Simulation summary

Crystal & Case & Theory & Remark & Energy of the solute at its most stable segregation site minus that on a substitutional site in bulk TaN [eV] \\
\hline
Al_Ta substitutional defect at the (10$\bar{1}$1) twin boundary in WC-type TaN & one solute atom per 0.90 nm² & r²SCAN & not checked against measurements & -1.04 \\